Computed values

Tetrakis(dimethylamido)hafnium adsorbed on a full inhibitor layer of octylphosphonic acid (bound by OctPO3H2 + OH* → PC8H17O3* + H* + H2O; 5.0 per nm²) on amorphous HfO2 with 6.7 OH per nm² (1.19 nm² cell, gas at 10 Pa) was studied in transition-state theory on rev-vdW-DF2//r2SCAN+rVV10 (remark: not checked against measurements; one patch of a glass that a learned potential made; the reference layer relaxed to a lower form; with estimated vibrations), where its common logarithm of the fraction of sites occupied by the intact molecule at equilibrium at 250 °C, disregarding reactions equals -11.0. Within transition-state theory on rev-vdW-DF2//r2SCAN+rVV10, HfCl4 adsorbed on a full inhibitor layer of (dimethylamino)trimethylsilane (bound by SiMe3(NMe2) → SiC5H14N* + ½ H2; 1.9 per nm²) on bare Cu(110) (1.08 nm² cell, gas at 10 Pa) (remark: not checked against measurements; with estimated vibrations) is found to have a common logarithm of the fraction of sites occupied by the intact molecule at equilibrium at 250 °C, disregarding reactions of -6.3. Within transition-state theory on optB88-vdW//r2SCAN+rVV10, MoO2Cl2 adsorbed on a full inhibitor layer of butanethiol (bound by BuSH → C4H9S* + ½ H2; 5.7 per nm²), less one molecule per cell, on Ru(0001)-(2×2)-O (0.25 ML, hcp sites) (1.76 nm² cell, gas at 10 Pa) (remark: not checked against measurements; it binds more strongly between the inhibitors; rates may be too high at low temperature; the reference layer relaxed to a lower form; with estimated vibrations) is found to have a common logarithm of the fraction of sites occupied by the intact molecule at equilibrium at 400 °C, disregarding reactions of -8.5. Within transition-state theory on rev-vdW-DF2//r2SCAN+rVV10, MoCl5 adsorbed on a full inhibitor layer of butanethiol (bound by BuSH → C4H9S* + ½ H2; 6.1 per nm²) on clean W(110) (1.48 nm² cell, gas at 10 Pa) (remark: not checked against measurements; each molecule is taken to wait as the bound ion; the adsorbed precursor is ionized, so this holds only at about one per cell; with estimated vibrations) is found to have a common logarithm of the fraction of sites occupied by the intact molecule at equilibrium at 400 °C, disregarding reactions of -4.0. Within transition-state theory on rev-vdW-DF2//r2SCAN+rVV10, bis(ethylcyclopentadienyl)ruthenium adsorbed on a full inhibitor layer of butanoic acid (bound by nPrCOOH → C4H7O2* + ½ H2; 5.6 per nm²) on clean TiN (100) facet (1.78 nm² cell, gas at 10 Pa) (remark: not checked against measurements; with estimated vibrations) is found to have a common logarithm of the fraction of sites occupied by the intact molecule at equilibrium at 250 °C, disregarding reactions of -10.2. Within transition-state theory on optB88-vdW//r2SCAN+rVV10, bis(ethylcyclopentadienyl)ruthenium adsorbed on a full inhibitor layer of (dimethylamino)dimethyl(octyl)silane (bound by SiMe2(nOct)(NMe2) + H* → SiC10H23* + C2H7N; 2.8 per nm²), less one molecule per cell, on OH-terminated amorphous SiO$_{2}$ (4.1 OH nm⁻²) (1.45 nm² cell, gas at 10 Pa) (remark: not checked against measurements; a better pose may have been missed; one patch of a glass that a learned potential made; the reference layer relaxed to a lower form; the slab has a lower form; with estimated vibrations) is found to have a common logarithm of the fraction of sites occupied by the intact molecule at equilibrium at 250 °C, disregarding reactions of -3.6.